DFT results

compound, symmetry, system, method, remark, result
SrBaNF, "R3m, #160", -, DFT-PBE, doubtful, hole eff. mass (directional harmonic avg.) 3.978 mₑ
PbTi2SiO8, P3m1, at 1 GPa, DFT-PBEsol, doubtful, hole eff. mass (directional harmonic avg.) 2.551 mₑ
Zr2PbBaO6, "Pmm2, #25", biaxially strained by +2% in the (001) plane, PW91, doubtful, hole eff. mass (directional harmonic avg.) 1.605 mₑ
SnGe2SiO8, "C2, #5", -, DFT-PBEsol, -, hole eff. mass (directional harmonic avg.) 3.210 mₑ; G_H 19.17 GPa; E_VRH 39.58 GPa; Poisson's ratio ν_H in the Hill approximation 0.032; polycrystalline P-wave velocity 3.230 km s⁻¹
Sc2GaAlO6, Cm, -, DFT-PBE, doubtful, hole eff. mass (directional harmonic avg.) 2.529 mₑ
Sn3HfO8, "I-42m, #121", fixed HfZr3O8 cell, GLLB-SC, -, hole eff. mass (directional harmonic avg.) 1.865 mₑ
Ge2N2O, "Cc, #9", +0.5% [010] uniaxial strain, DFT-PBEsol, -, hole eff. mass (directional harmonic avg.) 1.815 mₑ
HfTiO4, P21, -1% uniaxial strain along [100], DFT-PBEsol, doubtful, hole eff. mass (directional harmonic avg.) 3.200 mₑ
TiZr2O6, P-3m1, -, DFT-PBE, -, hole eff. mass (directional harmonic avg.) 0.721 mₑ
Ga3Fe, "P42/mnm, #136", biaxially strained by -1.2% in the (001) plane, DFT-r2SCAN, doubtful, hole eff. mass (directional harmonic avg.) 2.073 mₑ
HfSiO4, Fmmm, -0.8% uniaxial strain along [010], DFT-r2SCAN, doubtful, hole eff. mass (directional harmonic avg.) 1.788 mₑ
TaBiPb2S6, "C2/m, #12", -, RPBE, -, hole eff. mass (directional harmonic avg.) 0.441 mₑ